crystal	space group	system	functional	remark	result
NO adsorbed on Mo(110) precovered with 2.3 (EtCp) per nm²	-	1.75 nm² cell	rev-vdW-DF2	-	d(N_ads–Mo_surf), shortest 2.02 Å; d(O_ads–Mo_surf), shortest 2.08 Å; internal N-O bond length of the adsorbate 1.39 Å
hexagonal zirconium boride	P6/mmm	platinum atom occupying a boron lattice site	PBEsol on r²SCAN geometries	not checked against measurements; may not be converged with the cell's size	solution energy of Pt relative to bulk Pt and bulk B 3.77 eV
adsorbed N(CH3)2 on the Si-terminated (10-12) surface of TaSi2 at a preadsorbed Si coverage of 11.8 atoms nm⁻²	-	1.53 nm² cell	optB88-vdW//rev-vdW-DF2	the same calculation in rev-vdW-DF2 missed its lab check on clean surfaces	E_f [CH4(g)/NH3(g)/H2(g) reference] 0.67 eV; adsorption energy penalty vs. the clean surface (positive = weaker binding) 0.11 eV
product complex of the gas-phase ligand exchange Sn(N(CH3)2)4 + Al(CH3)3 → Sn(N(CH3)2)3(CH3) + Al(N(CH3)2)(CH3)2	-	singlet	PW6B95-D3(BJ)//ωB97X-D3(BJ)	not checked against measurements	298 K enthalpy referenced to the isolated reactants -209.0 kJ/mol
amorphous GaZnO_x (Ga/Zn = 1/2)	-	O atom (neighbours Ga at 1.84 Å (which has 4 O), Zn at 1.89 Å (4 O), Zn at 1.94 Å (4 O)), defect-free, quenched sample 5	LAK ΔSCF on r²SCAN geometries	not checked against measurements; a learned potential made the glass	O 1s XPS binding energy shift vs. the mean over O atoms in the defect-free film 0.03 eV
Si(110), with one H on each top Si atom	-	etch step (*Si)(*SiH)SiI2 → the surface without it + SiI2(g) (SiI2 leaving; once the site has reacted with 1 HI), 1.25 nm² cell	r²SCAN+rVV10	-	difference in outward supercell dipole between the transition state and the starting surface (TS minus surface) 0.00 e Å; change in perpendicular dipole moment per cell from the starting surface to the end of the step (positive towards the vacuum, any evolved gas removed) 0.21 e Å
beta-Ga2O3	C2/m	Os on Ga's site, charge +1, spin 1, on the Ga site with 6 O at a mean 2.00 Å, about Cs symmetry, nucleus: O with 2 Ga at 1.88 Å and 1 Os at 1.96 Å, 1.96 Å from the atom with the most spin	r²SCAN on HSE06 geometries	in a test radical the isotropic part was over 25% off the all-electron value	¹⁷O A_iso -10.2 MHz; ¹⁷O anisotropic HFCC A_aniso (A∥ = A_iso + 2A_aniso) -6.45 MHz
reaction Si(C2H5)(CH3)2-OSiH3 + HF2⁻ (aqueous Si–O cleavage, cluster model for silylated oxides or low-k films)	-	3 further explicit waters, etchant at 1 mol/L, associative path	r²SCAN-D4/SMD//B3LYP-D4	this method missed its lab check	maximum Gibbs energy rise from the reactants or any minimum to a later transition state at 25 °C 89.2 kJ/mol; decadic logarithm of the Eyring–Polanyi rate per bond in s⁻¹ at 25 °C with etchant at 1 mol dm⁻³ -2.8